Calculated properties

Formula	System	Functional	Remark	Ferroelectric switching barrier [meV per formula unit]
Hf₀.₅Zr₀.₅O₂ in the polar orthorhombic Pca2_1 phase	(001) film at -1% biaxial strain, one quasi-random Hf16Zr16O64 cell, lowest unconstrained path found for polarization reversal in 32 formula units	HSE06 on r2SCAN+rVV10 geometries	not checked against measurements	36.0